## low-density amorphous InGaZnO4 (4.75 g/cm³), Ga atom (neighbours O at 1.80, 1.81, 1.84 and 1.88 Å; nearest metal In at 2.99 Å; 2.21 Å from the defect) at an O vacancy (charge +2; the missing O was bonded to 3 In and 1 Ga; nearest metals In at 2.0 Å, Ga at 2.2 Å, In at 2.4 Å, In at 2.8 Å and Zn at 3.5 Å)
DFT-r2SCAN results
remark: such values missed their lab check; a learned potential made the glass
⁷¹Ga quadrupole coupling constant (C_Q): 11.7 MHz
EFG tensor asymmetry: 0.67